{"compound": "c-Si", "system": "nearest-neighbor C_i–H_i pair, lowest formation energy configuration for each q", "method": "DFT-HSE06", "relaxation volume at charge -1, Fermi level at the top of the valence band [Å^3]": 5.9, "V_rel (q = -1, E_F = CBM) [Å^3]": 8.8, "(dE_f/dε_∥)_min over orientations, (001) biaxial strain, tension positive, q = -1, E_F = E_VBM [meV/%]": -139, "largest (most positive) strain derivative of the formation energy among defect orientations, (001) biaxial tension, charge state -1, Fermi level at the valence band maximum [meV/%]": 131, "strain derivative of the defect formation energy for uniaxial stress along [110] (tensile strain positive), charge state -1, E_F at the VBM, minimum over defect orientations [meV/%]": -76, "upper limit over orientations of the formation energy vs. tensile strain slope, uniaxial stress along [110], charge -1, Fermi energy at the valence band edge [meV/%]": 108}
{"compound": "ferroelectric orthorhombic HfO2", "system": "nearest-neighbor Si_Hf–V_Hf pair, at the energy minimum of the migration path", "method": "DFT-HSE06", "remark": "a rival form or path lies close; not checked against measurements", "relaxation volume at charge -4, Fermi level at the top of the valence band [Å^3]": 13.1, "V_rel (q = -4, E_F = CBM) [Å^3]": 7.5}
{"compound": "face-centered cubic Ir", "system": "nearest-neighbor Cu_Ir–V_Ir pair, at the energy minimum of the migration path", "method": "DFT-PBEsol", "remark": "a rival form or path lies close; this method missed its lab check", "V_rel [Å^3]": -6.8}
{"compound": "ZrSiO4", "space_group": "I41/amd", "system": "interstitial Na, in the lowest form on its migration path", "method": "DFT-HSE06", "remark": "not checked against measurements", "relaxation volume at charge +1, Fermi level at the top of the valence band [Å^3]": 8.4, "V_rel (q = +1, E_F = CBM) [Å^3]": 12.8}
{"compound": "C16 CuAl2", "system": "point defect Li_Al", "method": "RPBE", "remark": "not checked against measurements", "V_rel [Å^3]": 0.0, "rate of change of formation energy with (001) in-plane biaxial tensile strain [meV/%]": -19, "∂E_form/∂ε for [100] uniaxial loading with free lateral relaxation, tensile strain positive [meV/%]": -6}
{"compound": "wurtzite AlN", "system": "point defect S_N, lowest formation energy configuration for each q", "method": "DD-r²SCAN", "remark": "not checked against measurements", "relaxation volume at charge +1, Fermi level at the top of the valence band [Å^3]": 12.1, "V_rel (q = +1, E_F = CBM) [Å^3]": 19.2, "dΔE_f/dε for (001) in-plane biaxial strain (positive in tension), q = +1, ε_F = 0 at the VBM [meV/%]": -151, "formation energy change per unit tensile strain under [100] uniaxial stress, q = +1, E_F at the valence band maximum [meV/%]": -54}
{"compound": "Rh", "space_group": "Fm-3m", "system": "point defect Cu_Rh", "method": "DFT-r2SCAN", "remark": "the same calculation in PBEsol missed its lab check", "V_rel [Å^3]": -1.5, "rate of change of formation energy with (111) in-plane biaxial tensile strain [meV/%]": 39, "∂E_form/∂ε for [100] uniaxial loading with free lateral relaxation, tensile strain positive [meV/%]": 10}
{"compound": "BN", "space_group": "F-43m", "system": "point defect N_B, lowest formation energy configuration for each q", "method": "DFT-HSE06", "remark": "not checked against measurements", "relaxation volume at charge +2, Fermi level at the top of the valence band [Å^3]": -0.1, "V_rel (q = +2, E_F = CBM) [Å^3]": 0.9, "dΔE_f/dε for (001) in-plane biaxial strain (positive in tension), q = +2, ε_F = 0 at the VBM [meV/%]": 5, "formation energy change per unit tensile strain under [110] uniaxial stress, q = +2, E_F at the valence band maximum [meV/%]": 2}
{"compound": "α-MoSi2", "space_group": "I4/mmm", "system": "Mo on Si's site", "method": "RPBE", "remark": "not checked against measurements", "V_rel [Å^3]": 7.1, "change in total magnetic moment due to the defect [μB]": 0.0, "rate of change of formation energy with (001) in-plane biaxial tensile strain [meV/%]": -119, "∂E_form/∂ε for [100] uniaxial loading with free lateral relaxation, tensile strain positive [meV/%]": -45}
{"compound": "ordered Hf0.5Zr0.5O2", "space_group": "Pc", "system": "point defect Cu_Hf, alloy with ordered site occupancies, energetically preferred defect structure taken separately for each charge", "method": "DFT-r2SCAN", "remark": "not checked against measurements", "relaxation volume at charge -1, Fermi level at the top of the valence band [Å^3]": -1.0, "V_rel (q = -1, E_F = CBM) [Å^3]": -3.1}
{"compound": "bixbyite In2O3", "system": "point defect Al_i, at the energy minimum of the migration path", "method": "DFT-r2SCAN", "remark": "not checked against measurements", "relaxation volume at charge +3, Fermi level at the top of the valence band [Å^3]": 21.1, "V_rel (q = +3, E_F = CBM) [Å^3]": 37.3}
{"compound": "fcc Al", "system": "nearest-neighbor Mn_Al–V_Al pair, at the energy minimum of the migration path", "method": "DFT-PBEsol", "remark": "a rival form or path lies close; this method missed its lab check", "V_rel [Å^3]": -15.3}
{"compound": "TaN (tantalum nitride)", "space_group": "P-62m", "system": "Cl_i diffusion, kick-out configuration with Cl in place of N at the energy minimum, taken at the highest saddle for 3D migration, with 4 Ta and 6 N around Cl and host N away from the lattice positions", "method": "DFT-r2SCAN", "remark": "rough, from a coarse k-mesh", "V_rel [Å^3]": 21.2}
{"compound": "beta-Si3N4", "system": "point defect C_N, lowest formation energy configuration for each q", "method": "DFT-r2SCAN", "remark": "not checked against measurements", "relaxation volume at charge -1, Fermi level at the top of the valence band [Å^3]": 3.7, "V_rel (q = -1, E_F = CBM) [Å^3]": 1.4, "dΔE_f/dε for (001) in-plane biaxial strain (positive in tension), q = -1, ε_F = 0 at the VBM [meV/%]": -63, "strain derivative of the defect formation energy for uniaxial stress along [100] (tensile strain positive), charge state -1, E_F at the VBM, minimum over defect orientations [meV/%]": -48, "upper limit over orientations of the formation energy vs. tensile strain slope, uniaxial stress along [100], charge -1, Fermi energy at the valence band edge [meV/%]": 40}
{"compound": "periclase (MgO)", "system": "point defect Zr_Mg, lowest formation energy configuration for each q", "method": "DD-r²SCAN", "remark": "not checked against measurements", "relaxation volume at charge +2, Fermi level at the top of the valence band [Å^3]": 10.3, "V_rel (q = +2, E_F = CBM) [Å^3]": 31.1, "dΔE_f/dε for (001) in-plane biaxial strain (positive in tension), q = +2, ε_F = 0 at the VBM [meV/%]": -163, "formation energy change per unit tensile strain under [110] uniaxial stress, q = +2, E_F at the valence band maximum [meV/%]": -76}
{"compound": "diamond (C)", "system": "point defect Cu_C, lowest formation energy configuration for each q", "method": "DD-r²SCAN", "defect relaxation volume for q = 0 [Å^3]": 8.9, "strain derivative of the formation energy in charge state 0 under tensile biaxial strain in the (001) plane [meV/%]": -464, "formation energy change per unit tensile strain under [110] uniaxial stress, defect charge 0 [meV/%]": -230}
{"compound": "zinc-blende GaAs", "space_group": "F-43m", "system": "B on As's site, in its lowest form at each charge", "method": "DFT-HSE06", "relaxation volume at charge -2, Fermi level at the top of the valence band [Å^3]": -17.8, "V_rel (q = -2, E_F = CBM) [Å^3]": -55.3, "dΔE_f/dε for (001) in-plane biaxial strain (positive in tension), q = -2, ε_F = 0 at the VBM [meV/%]": 92, "formation energy change per unit tensile strain under [110] uniaxial stress, q = -2, E_F at the valence band maximum [meV/%]": 45}
{"compound": "4H-SiC", "space_group": "P63mc", "system": "W on Si's site, in its lowest form at each charge", "method": "DFT-HSE06", "remark": "not checked against measurements", "relaxation volume at charge +1, Fermi level at the top of the valence band [Å^3]": 6.4, "V_rel (q = +1, E_F = CBM) [Å^3]": 6.7, "dΔE_f/dε for (001) in-plane biaxial strain (positive in tension), q = +1, ε_F = 0 at the VBM [meV/%]": -242, "strain derivative of the defect formation energy for uniaxial stress along [100] (tensile strain positive), charge state +1, E_F at the VBM, minimum over defect orientations [meV/%]": -104, "upper limit over orientations of the formation energy vs. tensile strain slope, uniaxial stress along [100], charge +1, Fermi energy at the valence band edge [meV/%]": -78}
{"compound": "NiSi (nickel silicide)", "space_group": "Pnma", "system": "point defect H_i, energetically preferred site, H with 3 Ni and 2 Si neighbors", "method": "DFT-r2SCAN", "remark": "rough, from a coarse k-mesh", "V_rel [Å^3]": 3.0}
{"compound": "fcc Ni", "system": "point defect Mg_Ni", "method": "RPBE", "remark": "this method missed its lab check", "V_rel [Å^3]": 4.9, "rate of change of formation energy with (111) in-plane biaxial tensile strain [meV/%]": -78, "∂E_form/∂ε for [100] uniaxial loading with free lateral relaxation, tensile strain positive [meV/%]": -16}
{"compound": "wurtzite ZnO", "space_group": "P6_3mc", "system": "nearest-neighbor F_O–N_O pair, lowest formation energy configuration for each q", "method": "DFT-r2SCAN", "remark": "not checked against measurements", "defect relaxation volume for q = 0 [Å^3]": 5.0, "strain derivative of the formation energy in charge state 0 under tensile biaxial strain in the (001) plane [meV/%]": -51, "strain derivative of the defect formation energy for uniaxial stress along [100] (tensile strain positive), charge state 0, minimum over defect orientations [meV/%]": -15, "strain derivative of the defect formation energy for uniaxial stress along [100] (tensile strain positive), charge state 0, maximum over defect orientations [meV/%]": -11}
{"compound": "C-type Y2O3", "system": "nearest-neighbor O_i–O_i pair, lowest formation energy configuration for each q", "method": "DD-r²SCAN", "remark": "not checked against measurements", "relaxation volume at charge -2, Fermi level at the top of the valence band [Å^3]": 17.8, "V_rel (q = -2, E_F = CBM) [Å^3]": 8.4, "(dE_f/dε_∥)_min over orientations, (001) biaxial strain, tension positive, q = -2, E_F = E_VBM [meV/%]": -210, "largest (most positive) strain derivative of the formation energy among defect orientations, (001) biaxial tension, charge state -2, Fermi level at the valence band maximum [meV/%]": -146, "strain derivative of the defect formation energy for uniaxial stress along [110] (tensile strain positive), charge state -2, E_F at the VBM, minimum over defect orientations [meV/%]": -134, "upper limit over orientations of the formation energy vs. tensile strain slope, uniaxial stress along [110], charge -2, Fermi energy at the valence band edge [meV/%]": -35}
{"compound": "CuAu-type In0.5Ga0.5As", "system": "point defect Al_i, atomically ordered alloy, minimum-energy site along the migration pathway", "method": "DFT-r2SCAN", "remark": "not checked against measurements", "relaxation volume at charge +3, Fermi level at the top of the valence band [Å^3]": 28.6, "V_rel (q = +3, E_F = CBM) [Å^3]": 74.7}
{"compound": "cubic BAs", "space_group": "F-43m", "system": "point defect Si_B, lowest formation energy configuration for each q", "method": "DD-r²SCAN", "remark": "not checked against measurements", "relaxation volume at charge +1, Fermi level at the top of the valence band [Å^3]": 14.0, "V_rel (q = +1, E_F = CBM) [Å^3]": 13.0, "dΔE_f/dε for (001) in-plane biaxial strain (positive in tension), q = +1, ε_F = 0 at the VBM [meV/%]": -195, "formation energy change per unit tensile strain under [110] uniaxial stress, q = +1, E_F at the valence band maximum [meV/%]": -96}